Computed values

the reaction TiCpCl* → TiCl* + (Cp)* on Al-terminated Al3Ti(110); optB88-vdW//rev-vdW-DF2 (remark: this method puts whole depositions too far uphill); reaction energy with each species adsorbed separately 1.18 eV
amorphous Ta₂O₅ with 4.7 OH/nm², reaction [C2H5O]* + Hf(NMe2)4 → NMe2* + [C2H5O]Hf(NMe2)3 (Hf(NMe2)4 = tetrakis(dimethylamido)hafnium) at a full inhibitor layer of ethanol (bound by EtOH + OH* → C2H5O* + H2O; 4.7 per nm²), 1.27 nm² cell; optB88-vdW//r2SCAN+rVV10 (remark: not checked against measurements; in the adsorbed product the ligand only bridges to the surface; one patch of a glass that a learned potential made; the slab has a lower form); energy of the adsorbed products relative to the separated reactants -1.47 eV